Computed values

CdCu2SiS4 [Pmn2_1, orthorhombic] was studied in r2SCAN, where its K0 equals 80 GPa.
alpha-BiBO [C2, monoclinic] was studied in HSE06, where its static relative permittivity equals 7.9. Experimentally, BiB3O6 (C2) has a static permittivity of 13.8 (α, single crystal, 298 K, component eps33, constant stress).